Calculations on VSn4Te10 (P-3m1) with PBEsol+DMFT yield a largest paramagnetic-state d-shell local moment at long times of 2.507 μB and a largest instantaneous d-shell magnetic moment of 2.824 μB. Calculations on Nb4GaC2 (#166) with PBEsol+DMFT yield a largest paramagnetic-state d-shell local moment at long times of 0.087 μB, a largest instantaneous d-shell magnetic moment of 1.698 μB and a mass enhancement m*/m of 1.086.